[rMS-RPBEl] Al₃In₃P₅As (space group Pmm2, No. 25): calculated largest gap near E_F = 1.462 eV, calculated occupied-unoccupied gap = 1.462 eV
[DFT-PBEsol] AgScBaS₂Se (space group Cmcm, No. 63), substitutional Mg impurity at the Ag site (Mg(Ag)), 1 out of 6 (remark: doubtful): ΔE_sub = -1.28 eV